At the DFT (LDA) level, tetragonal indium monoantimonide (No. 119) (lattice parameters set to GaSb values) shows a density of electronic states g(E) within roughly 0.2 eV on either side of the Fermi level of 0.337 states/eV per atom and a mean carrier speed at the Fermi energy of 13.20 10⁵ m/s.

At the DFT (PBEsol) level, cubic InAu3 (No. 221) shows a density of electronic states g(E) within roughly 0.2 eV on either side of the Fermi level of 0.314 states/eV per atom and a mean carrier speed at the Fermi energy of 11.61 10⁵ m/s.

According to DFT (PBEsol), Hf2Au (I4/mmm) (-2.25% uniaxial strain along [100], other dimensions held) has a density of electronic states g(E) within roughly 0.2 eV on either side of the Fermi level of 0.350 states/eV per atom, a mean carrier speed at the Fermi energy of 5.171 10⁵ m/s, an E(ε) − E(0) of 7.232 meV/atom and a uniaxial stress (+ tensile, − compressive) of -5.357 GPa.

According to PBE+SOC, Ni (Fm-3m) has a density of electronic states g(E) within roughly 0.2 eV on either side of the Fermi level of 1.675 states/eV per atom, a mean carrier speed at the Fermi energy of 2.808 10⁵ m/s and a largest atomic spin magnetic moment of 0.688 μ_B. When it is measured, the ordered moment is 0.6 μB (fcc, for Ni, 0 K, neutron diffraction).

At the DFT (PBE) level, VMoS5 (I4mm) shows a density of electronic states g(E) within roughly 0.2 eV on either side of the Fermi level of 0.672 states/eV per atom.

At the DFT (PBEsol) level, orthorhombic PdNiGe2 (No. 31) (biaxially strained by -3% in the (001) plane) shows a density of electronic states g(E) within roughly 0.2 eV on either side of the Fermi level of 0.334 states/eV per atom, an E(ε) − E(0) of 18.72 meV/atom and an average in-plane normal stress (+ tensile, − compressive) of -6.797 GPa.

According to DFT (PBE), Co2NiSi6 (P-3m1) (+2.4% uniaxial strain along [0001], other dimensions held) has a density of electronic states g(E) within roughly 0.2 eV on either side of the Fermi level of 0.249 states/eV per atom, an E(ε) − E(0) of 6.993 meV/atom and a uniaxial stress (+ tensile, − compressive) of 7.324 GPa.

At the DFT (PBE) level, a sheet of FeTaSe4 shows a density of electronic states g(E) within roughly 0.2 eV on either side of the Fermi level of 0.287 states/eV per atom.

At the PW91 level, alpha-elemental bismuth (+1.5% strain applied along the [1-100] axis) (remark: doubtful) shows a density of electronic states g(E) within roughly 0.2 eV on either side of the Fermi level of 0.073 states/eV per atom.

At the DFT (LDA) level, a sheet of NbMoO4 (+2.4% biaxial strain in its plane) shows a density of electronic states g(E) within roughly 0.2 eV on either side of the Fermi level of 0.307 states/eV per atom.

According to r2SCAN+rVV10, tetragonal AlRuLa2O6 (No. 123) has a density of electronic states g(E) within roughly 0.2 eV on either side of the Fermi level of 0.165 states/eV per atom and a spin polarization ratio near the Fermi energy of -86.79 %.

According to DFT (PBE), monoclinic PtNbSe4 (No. 10) has a density of electronic states g(E) within roughly 0.2 eV on either side of the Fermi level of 0.608 states/eV per atom.

At the DFT (PBE) level, orthorhombic TiTaHfO6 (No. 44) shows a density of electronic states g(E) within roughly 0.2 eV on either side of the Fermi level of 0.552 states/eV per atom, a spin polarization ratio near the Fermi energy of 95.47 % and a largest atomic spin magnetic moment of 0.675 μ_B.

At the DFT (LDA) level, C15 Mo2Zr (No. 227) (biaxially strained by +0.8% in the (001) plane) shows a density of electronic states g(E) within roughly 0.2 eV on either side of the Fermi level of 0.538 states/eV per atom, an E(ε) − E(0) of 1.659 meV/atom and an average in-plane normal stress (+ tensile, − compressive) of 1.826 GPa.

According to DFT (r2SCAN), 1T-PtSe2 (P-3m1) (-3% biaxial strain in the (0001) plane) has a density of electronic states g(E) within roughly 0.2 eV on either side of the Fermi level of 0.178 states/eV per atom and a mean carrier speed at the Fermi energy of 4.186 10⁵ m/s.

According to DFT (PBE), hexagonal RuZrC (No. 189) (biaxially strained by -2.4% in the (11-20) plane) has a density of electronic states g(E) within roughly 0.2 eV on either side of the Fermi level of 0.512 states/eV per atom, an E(ε) − E(0) of 21.62 meV/atom and an average in-plane normal stress (+ tensile, − compressive) of -11.00 GPa.

At the DFT (r2SCAN) level, orthorhombic WTa (No. 67) (+1% biaxial strain in (100), no Poisson relaxation) shows a density of electronic states g(E) within roughly 0.2 eV on either side of the Fermi level of 0.721 states/eV per atom, a mean carrier speed at the Fermi energy of 5.752 10⁵ m/s, an E(ε) − E(0) of 5.873 meV/atom and an average in-plane normal stress (+ tensile, − compressive) of 5.367 GPa.

According to MS2, tetragonal NiRu (No. 123) has a density of electronic states g(E) within roughly 0.2 eV on either side of the Fermi level of 1.158 states/eV per atom and a mean carrier speed at the Fermi energy of 4.169 10⁵ m/s.

At the DFT (PBEsol) level, TaCrCN (Pmm2) (at 4 GPa) (remark: doubtful) shows a density of electronic states g(E) within roughly 0.2 eV on either side of the Fermi level of 0.190 states/eV per atom and a mean carrier speed at the Fermi energy of 2.840 10⁵ m/s.

At the DFT (LDA) level, cubic tetranickel nitride (No. 215) (biaxially strained by +2% in the (001) plane) shows a density of electronic states g(E) within roughly 0.2 eV on either side of the Fermi level of 0.853 states/eV per atom, an E(ε) − E(0) of 0.369 meV/atom and an average in-plane normal stress (+ tensile, − compressive) of 0.336 GPa.

At the r2SCAN+D3(BJ)-ATM level, hexagonal niobium(IV) oxide (No. 194) shows a density of electronic states g(E) within roughly 0.2 eV on either side of the Fermi level of 0.726 states/eV per atom.

At the rev-vdW-DF2 level, hexagonal MoNbN2 (No. 187) (at a pressure of 2.5 GPa) shows a density of electronic states g(E) within roughly 0.2 eV on either side of the Fermi level of 0.396 states/eV per atom.

According to DFT (PBEsol), AlMoN2 (P-3m1) (at 1.5 GPa) has a density of electronic states g(E) within roughly 0.2 eV on either side of the Fermi level of 0.276 states/eV per atom and a mean carrier speed at the Fermi energy of 6.589 10⁵ m/s.

At the TPSS level, Cu2NBr (C2) (remark: doubtful) shows a density of electronic states g(E) within roughly 0.2 eV on either side of the Fermi level of 0.219 states/eV per atom.